Computed values

crystal & space group & method & calculated electronic band gap [eV] & observed \\
\hline
lithium thioindate & P3m1 & DFT-HSE06 & 3.26 & LiInS2 (Pna21): band gap 3.59 eV (298 K) \\
β-zinc pyrophosphate & C2/m & SCAN+rVV10 & 4.51 & - \\